Relaxed structures from a DFT study of the etch step *Zr + *OH + HCl(g) → *Zr-Cl + H2O(g) (HCl turning OH into H2O) on hydroxylated monoclinic ZrO2(-111), with 4.5 bridging OH per nm²

They can include metastable forms and reference structures, such as a clean host or a free molecule. Learned potentials proposed many of the starting structures, and made any amorphous part.

A slab (ClH11O77Zr36), relaxed in r2SCAN+rVV10 with the first 45 atoms held:
125
Lattice="11.9703 0 0 -4.9808 11.1149 0 0 0 25" pbc="T T F"
H 0.136 2.003 6.001
H 6.455 5.707 6.001
H 0.808 9.414 6
H 7.439 2.711 6.131
H 1.79 6.416 6.131
H -3.862 10.115 6.135
O -0.314 2.757 6.399
O 6.005 6.461 6.4
O 0.357 10.167 6.4
O 7.946 3.331 6.665
O 2.297 7.037 6.664
O -3.355 10.739 6.665
O 10.665 0.424 7.316
O 5.014 4.129 7.315
O -0.636 7.834 7.316
O 4.149 0.677 7.63
O 8.146 0.699 7.563
Zr 9.684 2.355 7.648
O -1.501 4.382 7.631
O 2.496 4.404 7.561
Zr 4.033 6.059 7.648
O -3.155 8.109 7.562
O 4.819 8.087 7.63
Zr -1.617 9.764 7.647
Zr 3.741 2.632 8.046
Zr -1.91 6.337 8.046
Zr 4.411 10.042 8.046
Zr 6.226 0.108 8.101
Zr 0.575 3.813 8.1
Zr 6.894 7.518 8.101
O 1.751 2.014 8.175
O 8.07 5.719 8.178
O 2.42 9.424 8.178
Zr 0.501 0.4 8.405
Zr 6.821 4.106 8.405
Zr 1.17 7.811 8.405
O 5.89 2.14 8.743
O 0.24 5.845 8.743
O 6.559 9.55 8.743
O -0.659 2.231 9.026
O 5.661 5.936 9.027
O 0.01 9.641 9.027
O 8.57 3.07 9.241
O 2.919 6.775 9.241
O -2.731 10.48 9.241
O 3.797 3.026 9.978
O -1.855 6.716 9.992
O 4.473 10.431 9.986
O 6.682 0.191 10.309
O 1.029 3.903 10.311
O 7.358 7.602 10.325
O 0.239 0.313 10.542
O 6.566 4.024 10.548
O 0.914 7.729 10.545
Zr 5.556 2.03 10.837
Zr -0.09 5.742 10.845
Zr 6.231 9.439 10.854
O 4.244 0.459 11.001
O -1.408 4.171 11.019
O 4.916 7.877 11.004
Zr -0.28 2.336 11.145
Zr 6.045 6.045 11.188
Zr 0.385 9.749 11.17
Zr 8.616 3.565 11.274
Zr 2.973 7.268 11.262
Zr -2.681 10.961 11.259
O 9.75 1.735 11.44
O 4.099 5.434 11.436
O -1.561 9.134 11.42
Zr 8.427 0.16 11.569
Zr 2.771 3.869 11.574
Zr -2.878 7.564 11.6
O 1.773 1.874 11.871
O 8.107 5.576 11.908
O 2.45 9.294 11.884
O 7.302 1.986 12.085
O 1.658 5.707 12.107
O -4 9.404 12.116
O 4.499 2.853 12.413
O -1.095 6.599 12.444
O 5.206 10.309 12.447
O -0.197 2.875 13.172
O 6.118 6.598 13.197
O 0.445 10.246 13.195
O 8.986 3.643 13.45
O 3.361 7.387 13.395
O -2.31 11.07 13.391
O 8.105 0.08 13.68
O 2.454 3.759 13.68
O -3.199 7.457 13.703
Zr 1.559 1.773 14.016
Zr 2.197 9.205 14.027
O 6.548 3.884 14.051
Zr 7.848 5.481 14.072
O 0.253 0.21 14.239
Zr 7.713 2.081 14.287
Zr 4.589 3.274 14.345
Zr 2.149 5.805 14.325
O 0.956 7.599 14.264
Zr -3.554 9.494 14.336
Zr -1.035 6.979 14.383
Zr 5.254 10.727 14.387
Zr -1.255 3.565 14.721
O 5.81 1.498 14.8
O 4.196 5.228 14.793
Zr 4.989 7.289 14.779
O -1.462 8.935 14.794
O 6.483 8.943 14.822
Zr -0.687 10.953 14.785
O 9.786 1.601 14.896
O 0.24 5.203 14.861
O 3.322 1.765 15.115
O -2.262 5.439 15.067
O 3.988 9.222 15.116
O 0.425 2.563 15.746
O 6.703 6.293 15.737
O 1.064 10 15.758
O 3.04 6.872 16.026
O -2.671 10.561 16.017
H 0.938 3.165 16.295
H 1.57 10.596 16.321
H 1.856 0.189 16.431
H 2.59 7.619 16.437
H 6.644 5.649 16.453
Cl 8.092 3.285 16.566

A slab (ClH11O77Zr36), relaxed in r2SCAN+rVV10 with the first 45 atoms held:
125
Lattice="11.9703 0 0 -4.9808 11.1149 0 0 0 25" pbc="T T F"
H 0.136 2.003 6.001
H 6.455 5.707 6.001
H 0.808 9.414 6
H 7.439 2.711 6.131
H 1.79 6.416 6.131
H -3.862 10.115 6.135
O -0.314 2.757 6.399
O 6.005 6.461 6.4
O 0.357 10.167 6.4
O 7.946 3.331 6.665
O 2.297 7.037 6.664
O -3.355 10.739 6.665
O 10.665 0.424 7.316
O 5.014 4.129 7.315
O -0.636 7.834 7.316
O 4.149 0.677 7.63
O 8.146 0.699 7.563
Zr 9.684 2.355 7.648
O -1.501 4.382 7.631
O 2.496 4.404 7.561
Zr 4.033 6.059 7.648
O -3.155 8.109 7.562
O 4.819 8.087 7.63
Zr -1.617 9.764 7.647
Zr 3.741 2.632 8.046
Zr -1.91 6.337 8.046
Zr 4.411 10.042 8.046
Zr 6.226 0.108 8.101
Zr 0.575 3.813 8.1
Zr 6.894 7.518 8.101
O 1.751 2.014 8.175
O 8.07 5.719 8.178
O 2.42 9.424 8.178
Zr 0.501 0.4 8.405
Zr 6.821 4.106 8.405
Zr 1.17 7.811 8.405
O 5.89 2.14 8.743
O 0.24 5.845 8.743
O 6.559 9.55 8.743
O -0.659 2.231 9.026
O 5.661 5.936 9.027
O 0.01 9.641 9.027
O 8.57 3.07 9.241
O 2.919 6.775 9.241
O -2.731 10.48 9.241
O 3.797 3.012 9.988
O -1.857 6.709 9.987
O 4.467 10.426 9.988
O 6.686 0.195 10.319
O 1.033 3.897 10.323
O 7.351 7.606 10.313
O 0.241 0.32 10.546
O 6.561 4.02 10.544
O 0.91 7.724 10.546
Zr 5.561 2.03 10.844
Zr -0.087 5.736 10.845
Zr 6.229 9.442 10.844
O 4.248 0.463 11.011
O -1.397 4.164 11.037
O 4.914 7.875 11.012
Zr -0.285 2.342 11.192
Zr 6.035 6.047 11.168
Zr 0.387 9.75 11.169
Zr 8.616 3.559 11.26
Zr 2.967 7.261 11.264
Zr -2.681 10.96 11.253
O 9.744 1.729 11.428
O 4.092 5.431 11.416
O -1.559 9.135 11.409
Zr 8.424 0.157 11.587
Zr 2.778 3.869 11.586
Zr -2.88 7.571 11.58
O 1.783 1.871 11.88
O 8.089 5.583 11.88
O 2.447 9.282 11.883
O 7.307 1.998 12.109
O 1.651 5.698 12.112
O -4.001 9.405 12.105
O 4.544 2.883 12.438
O -1.116 6.598 12.429
O 5.209 10.293 12.441
O 6.087 6.548 13.196
O 0.445 10.239 13.196
O -0.205 2.803 13.258
O 9 3.68 13.393
O 3.333 7.357 13.397
O -2.302 11.062 13.381
O 8.09 0.042 13.685
O 2.448 3.74 13.686
O -3.211 7.464 13.679
Zr 1.575 1.747 13.996
Zr 7.828 5.499 14.023
Zr 2.196 9.181 14.025
O 0.274 0.178 14.242
O 6.587 3.884 14.231
Zr 7.759 2.08 14.324
Zr 2.098 5.776 14.339
O 0.933 7.581 14.273
Zr -3.542 9.496 14.331
Zr 4.607 3.263 14.379
Zr -1.062 6.968 14.368
Zr 5.27 10.678 14.379
O 9.822 1.521 14.785
Zr -1.399 3.58 14.783
O 0.147 5.186 14.779
O 4.183 5.219 14.787
Zr 4.957 7.246 14.791
O -1.464 8.927 14.79
Zr -0.67 10.937 14.792
O 5.863 1.493 14.88
O 6.51 8.907 14.868
O 3.362 1.734 15.078
O -2.356 5.492 15.129
O 3.993 9.172 15.111
O 6.695 6.266 15.762
O 1.068 9.969 15.765
O 8.636 3.152 16.018
O 2.995 6.841 16.025
O -2.651 10.558 16.018
Cl 0.487 2.543 16.317
H 7.205 6.869 16.314
H 1.577 10.588 16.298
H 1.883 0.188 16.439
H 8.182 3.895 16.431
H 2.538 7.583 16.437
